Computed values

Within r²SCAN, ZrRu2 on AlN(10-10) is found to have a specific interface energy γ_i of 1.89 J/m^2.
CoZn13 deposited on 3C-SiC(001) was studied in r²SCAN, where its specific interface energy γ_i equals 1.87 J/m^2.
Within a dielectric-dependent hybrid + SOC, the KNbO3/KNb0.75Ta0.25O3 heterojunction (substrate: KNbO3(001)) is found to have a VBM of KNbO3 relative to KNb0.75Ta0.25O3 of 0.044 eV, a calculated energy gap of KNbO3 of 2.889 eV and a calculated energy gap of KNb0.75Ta0.25O3 of 3.015 eV.
Within HSE06 + SOC, Si0.5Ge0.5/Si0.75Ge0.25 on Si0.5Ge0.5(001) is found to have a CBM of Si0.75Ge0.25 relative to Si0.5Ge0.5 of -0.240 eV, a VBM of Si0.5Ge0.5 relative to Si0.75Ge0.25 of 0.141 eV, a calculated energy gap of Si0.5Ge0.5 of 0.968 eV and a calculated energy gap of Si0.75Ge0.25 of 0.869 eV.
Cd(0001) on HfO2(110) (polar orthorhombic hafnia structure) was studied in r²SCAN+rVV10 with HSE06 band edges, where its n-SBH equals 2.40 eV.
Within r²SCAN+rVV10, CuAlTe2(110) grown on tetragonal GeO2(100) is found to have an interface separation energy of 0.71 J/m^2, a minimum atom–atom distance between film and substrate of 1.81 angstrom and an interfacial dipole energy of -0.90 eV.
Within r²SCAN, La2Sb deposited on AlN(10-10) is found to have a specific interface energy γ_i of 0.90 J/m^2.
Zr5Si3 deposited on AlGaSb2(001) was studied in r²SCAN, where its specific interface energy γ_i equals 0.50 J/m^2.
Within r²SCAN+rVV10, Ru(0001) grown on Ge2Sb2Te5(0001) (remark: this method failed a lab check: work of separation) is found to have an interface separation energy of 1.82 J/m^2.
Lu2Si2O7(010) grown on CdTe(110) was studied in r²SCAN+rVV10, where its interface separation energy equals 0.69 J/m^2, its minimum atom–atom distance between film and substrate equals 2.29 angstrom and its interfacial dipole energy equals -1.86 eV.
Within r²SCAN, ZrPt3 deposited on GaN(000-1) is found to have a specific interface energy γ_i of 1.10 J/m^2.
I4/mmm NbGa3(001) on P-3m1 PtSe2(0001) was studied in r²SCAN+rVV10, where its interface separation energy equals 1.11 J/m^2, its minimum atom–atom distance between film and substrate equals 2.59 angstrom and its contact potential equals -0.54 eV.
Within r²SCAN+rVV10, BaSe(100) grown on CaZn2P2(0001) is found to have an interface separation energy of 0.67 J/m^2, a minimum atom–atom distance between film and substrate of 2.53 angstrom and an interfacial dipole energy of -1.37 eV.
Within r²SCAN, PdCu on Ge(110) is found to have a specific interface energy γ_i of -0.47 J/m^2.
Within r²SCAN+rVV10, Ag(001) on Ni2B(112) (CuAl2 structure) is found to have a work of interfacial separation per unit area of 2.58 J/m^2, a work of adhesion (capped at twice the metal surface energy) of 2.58 J/m^2, a θ_c of 6 deg and an interface distance d_int of 1.63 angstrom.
Within r²SCAN+rVV10, Ta4AlC3(0001) grown on CaF2(110) (remark: this method failed a lab check: work of separation) is found to have an interface separation energy of 0.77 J/m^2.
NbIr3(110) grown on Ga(001) was studied in r²SCAN+rVV10, where its interface separation energy equals 4.26 J/m^2, its minimum atom–atom distance between film and substrate equals 2.45 angstrom and its contact potential equals 0.44 eV.
Within r²SCAN+rVV10 with HSE06 band edges, NdOCl(001) contacted by Ti3AlC2(0001) (remark: this method failed a lab check: a barrier's change between two metals on one substrate; 4f levels left out) is found to have an n-SBH of 1.38 eV and a p-SBH of 4.55 eV.
Within r²SCAN+rVV10, SiC(110) [F-43m] grown on Te2SO7(010) is found to have an interface separation energy of 0.37 J/m^2, a minimum atom–atom distance between film and substrate of 1.73 angstrom and an interfacial dipole energy of -0.02 eV.
a Mo3Ta electrode on a-HfSiO4 was studied in r²SCAN (remark: a learned potential made the glass; this method failed a lab check: effective work function on HfO₂), where its effective work function of the metal on the dielectric equals 4.221 eV.
Within r²SCAN+rVV10, PtSe2 on TiNBr is found to have an areal binding energy of 11.98 meV/Å^2, a vertical distance between the layers of 3.484 angstrom and an interface dipole potential step of 0.062 eV.
Within r²SCAN, Co in place of Ni at the interface of NiSi2(110) on Si(110) (1.59×10¹⁴ per cm²) (remark: an idealized interface; this method failed its lab check) is found to have a dopant energy at the interface relative to that in bulk NiSi2 of 0.11 eV and an n-type SBH modulation by the interfacial dopant, relative to the undoped contact of 0.01 eV.
Nb(110) on TiSi(110) (FeB structure) was studied in r²SCAN+rVV10, where its interface distance d_int equals 1.51 angstrom.
Within r²SCAN+rVV10 with HSE06 band edges, I4/mmm Ba4As2O(001) on R-3m LiRhO2(0001) is found to have a VBM of Ba4As2O relative to LiRhO2 of 2.62 eV and a CBM of Ba4As2O relative to LiRhO2 of 0.37 eV.
Within r²SCAN with HSE06 band edges, a V3Tl electrode on a-ZrO2 (remark: a learned potential made the glass; doubtful) is found to have a p-SBH of 3.779 eV.
Within r²SCAN with hybrid band edges, amorphous Al0.7Zr0.3O1.2N0.3 on 4H-SiC (remark: a learned potential made the glass; this method failed a lab check: barrier for electrons) is found to have a CBO (Al0.7Zr0.3O1.2N0.3 relative to 4H-SiC) of 0.598 eV.
Within r²SCAN, GaN covered by a-P0.6Al0.4O2.1 (remark: a learned potential made the glass) is found to have a density of the dielectric of 2.137 g/cm^3 and an insulator's high-frequency relative permittivity ε_∞ of 2.066.
Within r²SCAN+rVV10 with HSE06 band edges, HgCdTe2(100) [zincblende (110)]/ZnSe(110) is found to have a VBM of HgCdTe2 relative to ZnSe of 0.79 eV and a CBM of HgCdTe2 relative to ZnSe of -1.12 eV.
Within r²SCAN, PdH deposited on O-terminated diamond(110) is found to have a specific interface energy γ_i of 0.02 J/m^2.
Within r²SCAN with HSE06 band edges, IrTe2 on Ga2AsSb(110) (remark: this method failed its lab check) is found to have an n-SBH of 0.25 eV and a p-SBH of 0.16 eV.
Within HSE06 + SOC, the In0.875Al0.125As0.5625P0.4375/Al0.625In0.375As heterojunction (substrate: InP(001)) is found to have a CBM of Al0.625In0.375As relative to In0.875Al0.125As0.5625P0.4375 of 0.490 eV, a VBM of In0.875Al0.125As0.5625P0.4375 relative to Al0.625In0.375As of 0.084 eV, a calculated energy gap of In0.875Al0.125As0.5625P0.4375 of 1.036 eV and a calculated energy gap of Al0.625In0.375As of 1.611 eV.
P4mm BaTiO3(110), distorted by relaxation, on monolayer WSe2 was studied in r²SCAN+rVV10 (remark: it rests on a soft mode; an idealized interface; this method failed its lab check), where its inverse interface capacitance (electronic and ionic response) equals 9.3 m²/F and its relaxed-ion EOT penalty equals 3.2 angstrom.